Task: estimate the PET-OMAD-S (machine-learned potential) result for SrNa2GeBr6 in R3.
Answer: heat of formation -1.52 eV per atom

Task: estimate the DFT (r2SCAN) result for Al3Cu2Sc in P6/mmm.
Answer: heat of formation -0.39 eV per atom